First-principles data

r2SCAN+rVV10 predicts that polar orthorhombic (Pca21) Hf<sub>0.5</sub>Zr<sub>0.5</sub>O<sub>2</sub> with Ge on 6.25% of the cation sites and Ti on 6.25% of the cation sites (fully relaxed, single Hf<sub>14</sub>Zr<sub>14</sub>Ge<sub>2</sub>Ti<sub>2</sub>O<sub>64</sub> SQS) has a mean Bader charge of Ge of 2.52 e, a mean Bader charge of Hf of 2.73 e, a mean Bader charge of Zr of 2.69 e, a mean Bader charge of Ti of 2.36 e and a mean Bader charge of O of -1.34 e.